Q: What does r²SCAN+rVV10 give for Cd3BeTe4 (space group P-43m)?
A: The rms atomic displacement of cadmium per Cartesian direction at 0 K is 0.047 angstrom, the rms atomic displacement of beryllium per Cartesian direction at 0 K is 0.076 angstrom and the rms atomic displacement of tellurium per Cartesian direction at 0 K is 0.041 angstrom.